First-principles data

When the reaction Ru(PhEt)* → Ru* + PhEt* on Ru(10-11) (PhEt: ethylbenzene) is calculated with optB88-vdW//rev-vdW-DF2 (remark: the same calculation in rev-vdW-DF2 missed its lab check; close to its periodic image, so may depend on the cell's size; DFT didn't follow the whole path), the energy barrier for the surface reaction from the adsorbed initial state is 1.09 eV.